We ran r²SCAN on Au1 Cu1 Pt2 (space group #12) and found that its absorption cross section per unit volume of a small sphere in water from 400 to 700 nm is 18 μm²/μm³ and its absorption cross section per unit volume of a small sphere in water from 700 to 1350 nm is 3.7 μm²/μm³.
When Au1 C1 Fe1 La2 (space group #123) is calculated with r²SCAN, the absorption cross section per unit volume of a small sphere in water from 400 to 700 nm is 23 μm²/μm³ and the absorption cross section per unit volume of a small sphere in water from 700 to 1350 nm is 6.8 μm²/μm³.
When Sc2FeB6 (space group Pbam) is calculated with r²SCAN, the absorption cross section per unit volume of a small sphere in water from 400 to 700 nm is 12 μm²/μm³ and the absorption cross section per unit volume of a small sphere in water from 700 to 1350 nm is 3.9 μm²/μm³.
We ran r²SCAN on Ca1 In8 (space group #139) and found that its absorption cross section per unit volume of a small sphere in water from 400 to 700 nm is 4.7 μm²/μm³ and its absorption cross section per unit volume of a small sphere in water from 700 to 1350 nm is 1.4 μm²/μm³.
When Ga1 Ge1 La1 Ni2 (space group #129) is calculated with r²SCAN, the absorption cross section per unit volume of a small sphere in water from 400 to 700 nm is 22 μm²/μm³ and the absorption cross section per unit volume of a small sphere in water from 700 to 1350 nm is 7.0 μm²/μm³.
We ran r²SCAN on Ga5 Ni2 Sc4 (space group #10) and found that its absorption cross section per unit volume of a small sphere in water from 400 to 700 nm is 17 μm²/μm³ and its absorption cross section per unit volume of a small sphere in water from 700 to 1350 nm is 4.7 μm²/μm³.
When Cu1 Ir1 Pt2 (space group #65) is calculated with r²SCAN, the absorption cross section per unit volume of a small sphere in water from 400 to 700 nm is 12 μm²/μm³ and the absorption cross section per unit volume of a small sphere in water from 700 to 1350 nm is 2.2 μm²/μm³.
We ran r²SCAN on As3 In1 Rh4 (space group #44) and found that its absorption cross section per unit volume of a small sphere in water from 400 to 700 nm is 14 μm²/μm³ and its absorption cross section per unit volume of a small sphere in water from 700 to 1350 nm is 4.4 μm²/μm³.
When Cu1 Rh6 Zn5 (space group #71) is calculated with r²SCAN, the absorption cross section per unit volume of a small sphere in water from 400 to 700 nm is 20 μm²/μm³ and the absorption cross section per unit volume of a small sphere in water from 700 to 1350 nm is 5.8 μm²/μm³.
When Cu9 Ga1 Zn2 (space group #123) is calculated with r²SCAN, the absorption cross section per unit volume of a small sphere in water from 400 to 700 nm is 26 μm²/μm³ and the absorption cross section per unit volume of a small sphere in water from 700 to 1350 nm is 0.79 μm²/μm³.
We ran r²SCAN on Y2Co2SnC (space group Immm) and found that its absorption cross section per unit volume of a small sphere in water from 400 to 700 nm is 22 μm²/μm³ and its absorption cross section per unit volume of a small sphere in water from 700 to 1350 nm is 7.0 μm²/μm³.
When Hf1 V2 (space group #98) is calculated with r²SCAN, the absorption cross section per unit volume of a small sphere in water from 400 to 700 nm is 11 μm²/μm³ and the absorption cross section per unit volume of a small sphere in water from 700 to 1350 nm is 3.9 μm²/μm³.
When CaAs2 (space group Pnma) is calculated with r²SCAN, the absorption cross section per unit volume of a small sphere in water from 400 to 700 nm is 7.5 μm²/μm³ and the absorption cross section per unit volume of a small sphere in water from 700 to 1350 nm is 3.0 μm²/μm³.
When As4 Ca1 Cu8 (space group #87) is calculated with r²SCAN, the absorption cross section per unit volume of a small sphere in water from 400 to 700 nm is 14 μm²/μm³ and the absorption cross section per unit volume of a small sphere in water from 700 to 1350 nm is 7.8 μm²/μm³.
When In1 Pd6 Sc1 (space group #123) is calculated with r²SCAN, the absorption cross section per unit volume of a small sphere in water from 400 to 700 nm is 12 μm²/μm³ and the absorption cross section per unit volume of a small sphere in water from 700 to 1350 nm is 5.2 μm²/μm³.
When Ba5 Si6 (space group #65) is calculated with r²SCAN, the absorption cross section per unit volume of a small sphere in water from 400 to 700 nm is 12 μm²/μm³ and the absorption cross section per unit volume of a small sphere in water from 700 to 1350 nm is 8.3 μm²/μm³.